Compound, Case, Functional, Closest N(ads)–Ru(surf) contact [Å], N–H bond distance in the adsorbate [Å]
NH2 on (0001)-oriented ruthenium with a preadsorbed MeCp density of 1.9 × 10¹⁴ cm⁻², 1.59 nm² cell, rev-vdW-DF2, 2.12, 1.02